We ran DFT (r2SCAN) on Li4CrHf3S8 (R-3m) and found that its magnetic moment is 0.23 μB per atom.
When C<sub>20</sub>H<sub>14</sub>BrClN<sub>2</sub>O<sub>2</sub> (P-1) is calculated with r2SCAN+rVV10, the nearest neighbours (C–Cl) is 1.74 Å and the nearest neighbours (C–Br) is 1.90 Å.
When Sr3Fe2TiO9 (P-3m1) is calculated with r2SCAN+U, the calculated band gap is 0.00 eV.
We ran DFT (r2SCAN) on CaAgSn<sub>2</sub>S<sub>4</sub> (P2/m) and found that its shear modulus is 28.1 GPa, its Young's modulus is 73.3 GPa, its Poisson ratio is 0.31, its density is 4.75 g/cm³, its hydrostatic bulk modulus is 62.6 GPa and its universal anisotropy index is 0.46.
We ran DFT (r2SCAN) on RbAsPo<sub>2</sub> (R-3m) and found that its r2SCAN gap without the coupling is 0.28 eV.
We ran DFT (r2SCAN) on SrLaY<sub>2</sub>Co (P4/mmm) and found that its formation energy is 0.04 eV per atom.
We ran DFT (r2SCAN) on BaMg2In4Ga (R-3m) and found that its states at the Fermi level is 0.44 per eV per atom.
When iron diboride (P6<sub>3</sub>/mmc) is calculated with DFT (r2SCAN) (remark: metallic, and in good metals electrons carry most of the heat), the bulk over shear modulus is 1.38, the longitudinal sound speed is 9.57 km/s, the transverse sound speed is 5.80 km/s, the mean sound speed is 6.41 km/s, the Debye temperature is 972 K and the minimum lattice thermal conductivity is 3.1 W/(m K).